[WC] monoclinic Mg₂CdTeSe₂ in P2₁: CBM effective mass = 0.15 m₀
[HSE] tetragonal ordered Hf₀.₅Zr₀.₅ZnCuAl in P-4m2 (remark: doubtful: it includes the strain energy of another functional's geometry): formation energy from the elements = -0.23 eV per atom
[GW (G₀W₀@PBE)] tetragonal ordered Mg₀.₅Hg₀.₅S in P-4m2, under an applied pressure of 4 GPa: theoretical bandgap = 2.23 eV
[rVV10] triclinic ordered GeS₀.₅Se₁.₅ in P-1: density of electronic states g(E) within roughly 0.4 eV on either side of the Fermi level = 0.510 states/eV per atom
[r²SCAN+D3(BJ)] I8BrCl3 in P1, -2.25% biaxial strain in the (100) plane: maximum first-shell bond length around iodine = 3.651 angstrom, strain perpendicular to the (100) plane = 1.820 %
[PET-OMAD-S (machine-learned potential)] rhombohedral PbB₂SnO₆ in R-3, uniaxial strain ε = +2% along [0001]: energy difference ΔE with respect to the unstrained lattice = 1.072 meV atom⁻¹, σ (uniaxial, tension positive) = 1.520 GPa
[HSE] tetragonal MoCo in P4/mmm, under biaxial strain of +2% in the (001) plane, other dimensions fixed: theoretical bandgap = 0.00 eV
[HISS] triclinic ordered BeZn₀.₅Cd₁.₅Te₃ in P1: B_0 = 50 GPa
[GGA-PBEsol] tetragonal La₂Co₂AlSi in P4mm: volume per atom = 19.8 Å³/atom
[HSE] monoclinic Ca₂GaSbO₆ in C2/m: avg. NN distance at the Ga site (6 neighbors) = 1.984 angstrom
[SOGGA11] hexagonal ZnMoN₂ in P6₃/mmc (remark: without LO-TO splitting): ω_max(Γ) = 734 cm^-1
[MACE-MPA-0 (machine-learned potential)] cubic NbNiCuAl in F-43m: G_Hill = 54.56 GPa, VRH Young's modulus = 148.3 GPa, elastic constant C11 = 210.4 GPa, elastic constant C12 = 157.1 GPa, elastic constant C44 = 87.85 GPa, ν_H = 0.359
[PET-OMat-S (machine-learned potential)] tetragonal BeAl₂SiAs₄ in I-42m: G_Hill = 46.99 GPa, VRH Young's modulus = 115.3 GPa, elastic constant C11 = 112.7 GPa, elastic constant C12 = 46.16 GPa, elastic constant C13 = 48.92 GPa, elastic constant C33 = 119.3 GPa
[PBEsol+U] orthorhombic NdRh₂Pt₃ in Cmmm: net spin moment = 0.50 Bohr magnetons per atom
[r²SCAN+rVV10+SOC] trigonal ScGa₄AlP₆ in P3m1: volume per atom = 21.0 Å³/atom
[HSE] monoclinic Ca₂PbSnO₆ in P2₁/c: hole effective mass (harmonic mean over directions) = 1.124 m₀, max. Γ phonon freq. (computed cell) = 685.3 cm^-1